Simulation summary

Ti6GaN, film, in (11-20) orientation,, thickness: approx. 12 Å, indexing: ordered cell, substitution: Zr for outermost Ti | HSE06 | electron work function: 3.48 eV
YRh2B2C (I4/mmm), (1 0 0) surface plane, slab thickness = 5.6 Å | HSEsol (remark: doubtful) | electron work function: 4.32 eV
L12 YPd3 (Pm-3m), (1 1 1) surface plane, slab thickness = 4.7 Å | r2SCAN+SOC (remark: doubtful) | electron work function: 3.92 eV
Mn2ZnC (R3m), (11-20) surface, 5.6 Å film | r2SCAN (remark: doubtful) | electron work function: 4.07 eV
Nb3MoCN2 (Immm), (1 0 0) surface plane, slab thickness = 4.4 Å | PBEsol | electron work function: 3.49 eV
FeRh2In (Fm-3m), (1 1 0) surface plane, slab thickness = 4.4 Å | HSE12s | electron work function: 4.42 eV
Mg2ZrTi (P4mm), (110) surface, 6.3 Å film | HSE06 | electron work function: 3.40 eV
La6GeTe3S2 (C2/m), (0 1 0) surface plane, slab thickness = 6.4 Å | r2SCAN | electron work function: 2.45 eV